SevenNet-l3i5 (machine-learned potential) predicts that a (11-20)-oriented TaMoC2 surface [P-6m2] (8.8 Å thin film) has a surface energy σ of 2.83 J/m2.
GGA-PBE gives the (111) surface of Pd [Fm-3m] (4.5 Å film) (remark: doubtful: it includes the strain energy of another functional's geometry) a surface energy σ of 1.29 J/m2. In the lab, Pd (fcc, Fm-3m) shows a mean surface energy of 2.1 J/m².
PET-OMat-S (machine-learned potential) predicts that a (110)-oriented B2 FeAl surface (6.0 Å thin film) has a surface energy σ of 1.96 J/m2.
MACE-MPA-0 (machine-learned potential) gives a (100)-oriented CsO3Cl surface [Pmn21] (9.8 Å thin film) a surface energy σ of 0.22 J/m2.
PET-OMAD-S (machine-learned potential) gives the (100) surface of HfO2 [P42/nmc] (10.7 Å film) a surface energy σ of 1.21 J/m2.
LDA gives a (110)-oriented Cu4OS surface [P-43m] (9.6 Å thin film) (remark: doubtful: it includes the strain energy of another functional's geometry) a surface energy σ of 0.54 J/m2.
MACE-MPA-0 (machine-learned potential) predicts that a (11-20)-oriented CoPd surface [P-6m2] (6.6 Å thin film) has a surface energy σ of 1.62 J/m2.
GGA-PBEsol predicts that a (11-20)-oriented MnHgTe2 surface [R3m] (4.5 Å thin film) (remark: not the ground state) has a surface energy σ of 0.26 J/m2.
LDA predicts that the (11-20) surface of hcp Ag [P63/mmc] (7.3 Å film) (remark: doubtful: it includes the strain energy of another functional's geometry) has a surface energy σ of 1.30 J/m2. In the lab, Ag (Fm-3m) shows a mean surface energy of 1.13 J/m².
GGA-PBEsol gives the (11-20) surface of ZrTiN2 [P-6m2] (6.1 Å film) a surface energy σ of 2.73 J/m2.
LDA gives the (001) surface of Ga2Al2SiO8 [C2/m] (7.4 Å film) (remark: doubtful: it includes the strain energy of another functional's geometry) a surface energy σ of 1.86 J/m2.
GGA-PBEsol gives the (100) surface of C49 HfSi2 [Cmcm] (7.3 Å film) a surface energy σ of 2.15 J/m2.
PET-OMat-S (machine-learned potential) predicts that a (11-20)-oriented HfGa surface [P-6m2] (9.4 Å thin film) has a surface energy σ of 1.20 J/m2.
GGA-PBEsol gives a (100)-oriented MgHg2 surface [I4/mmm] (9.8 Å thin film) (remark: doubtful: it includes the strain energy of another functional's geometry) a surface energy σ of 0.67 J/m2.
SevenNet-0 (machine-learned potential) predicts that a (110)-oriented TiCrN2 surface [P4/mmm] (6.2 Å thin film) has a surface energy σ of 0.91 J/m2.
GGA-PBE predicts that a (001)-oriented SrCaGe surface [Pnma] (18.4 Å thin film) has a surface energy σ of 0.61 J/m2.
GGA-PBEsol predicts that a (11-20)-oriented FeCo2 surface [P-6m2] (3.7 Å thin film) has a surface energy σ of 2.73 J/m2.
PET-OMAD-S (machine-learned potential) predicts that a (010)-oriented HfTiSi2 surface [Pmn21] (6.6 Å thin film) has a surface energy σ of 2.56 J/m2.
PET-OMat-S+D3(BJ) (machine-learned potential) gives a (010)-oriented InAl2AsSb2 surface [Cm] (8.7 Å thin film) a surface energy σ of 0.68 J/m2.
GGA-PBE gives the (100) surface of FeAlF5 [Immm] (3.6 Å film) a surface energy σ of 0.40 J/m2.
SevenNet-0 (machine-learned potential) gives the (001) surface of rutile MoO2 [P42/mnm] (6.3 Å film) a surface energy σ of 1.48 J/m2.
GGA-PBE predicts that a (111)-oriented fluorite-type AuGa2 surface (3.5 Å thin film) (remark: doubtful: it includes the strain energy of another functional's geometry) has a surface energy σ of 0.66 J/m2.
LDA predicts that a (0001)-oriented MoSn2 surface [P6222] (12.3 Å thin film) has a surface energy σ of 1.32 J/m2.
GGA-PBEsol gives a (11-20)-oriented CdSe surface [P63/mmc] (8.1 Å thin film) a surface energy σ of 0.24 J/m2.
PET-MAD-S 1.6 (machine-learned potential) predicts that the (100) facet of bridgmanite (MgSiO3) [Pnma] (9.9 Å thin film) has a surface energy σ of 1.57 J/m2.
PET-OMAD-S (machine-learned potential) gives the (10-10) surface of ZrN [P63/mmc] (11.0 Å film) a surface energy σ of 2.14 J/m2.
GGA-PBE gives a (11-20)-oriented MgSiN2 surface [R-3m] (4.2 Å thin film) (remark: doubtful: it includes the strain energy of another functional's geometry) a surface energy σ of 2.56 J/m2.
r²SCAN predicts that the (110) surface of Heusler TiAlRu2 [Fm-3m] (6.4 Å film) (remark: doubtful: it includes the strain energy of another functional's geometry) has a surface energy σ of 2.54 J/m2.
GGA-PBE predicts that a (0001)-oriented TiC surface [P63/mmc] (8.6 Å thin film) has a surface energy σ of 1.70 J/m2. Experimentally, TiC (Fm-3m) has a mean surface energy of 1.19 J/m² (face).
rigid-ion Morse (force field) predicts that the (001) surface of Al4GeO8 [C2/m] (22.7 Å film) has a surface energy σ of 2.42 J/m2.
GGA-PBEsol predicts that a (001)-oriented δ′-Ti2N surface [I41/amd] (11.0 Å thin film) has a surface energy σ of 2.14 J/m2.
GGA-PBE predicts that a (010)-oriented NbWMoC3 surface [Amm2] (5.9 Å thin film) has a surface energy σ of 3.05 J/m2.